DFT results

Ta5NbC6 (C2/m) / r2SCAN / incompressibility 335 GPa
Y6Ge2Te3S (C2/m) / r2SCAN+rVV10 / incompressibility 72 GPa
tetragonal ZrZnGe (I4/mmm, no. 139) / r2SCAN / incompressibility 118 GPa
SmBi2O4Cl (P4/mmm) / r2SCAN / incompressibility 75 GPa
monoclinic Ba2Ni(OH)6 (P21/c, no. 14) / r2SCAN+U / incompressibility 44 GPa
orthorhombic La2RhGe (Amm2, no. 38) / r2SCAN / incompressibility 66 GPa
tetragonal Ba2Ga3Ge5 (P-4m2, no. 115) / r2SCAN / incompressibility 55 GPa
triclinic VSbF10 (P-1, no. 2) / r2SCAN+rVV10 / incompressibility 15 GPa